Computed values

According to r2SCAN, Cu2GeTe3 [#44] has a longest Ge–neighbour distance in the first coordination sphere of 2.712 Å.
According to HSE06, BeSrSbH [#156] has a computed Eg of 1.96 eV.
At the HSE06 level, ordered LiBa0.5Ca0.5Sb0.25As0.75 [#8] shows a calculated density of 4.093 g cm⁻³, a mean nearest-neighbour distance of 2.845 Å, a lattice constant a of 17.98 Å, a lattice constant b of 4.599 Å, a unit-cell edge length c of 7.982 Å and a ∠(a, c) of the conventional cell of 116.3 deg.
At the RS-DDH level, RbHS [#11] ((010) in-plane biaxial strain of -1.5%) shows a computed Eg of 5.85 eV.
According to HSE06, Zn2SnCdTe4 [#12] has a heat of formation of -0.32 eV/atom.
According to PET-MAD-S 1.6 (machine-learned potential), BiSnCu [#186] (external pressure of 4 GPa) (remark: without LO-TO splitting) has a highest Γ-point phonon frequency of 182 cm⁻¹.
According to HSE06, γ′-Ni4N (+2.4% biaxial strain parallel to (001), zero out-of-plane strain) (remark: doubtful: the cells may be in different spin or electronic states, so their differences needn't come from the stated change) has a magnetic moment of 0.49 μB per atom.
At the r2SCAN level, GaMo3C2 [#194] (in the unit cell of V3GaC2) shows a mean nearest-neighbour distance of 2.142 Å and an average distance from the Mo site to its first coordination shell of 2.072 Å.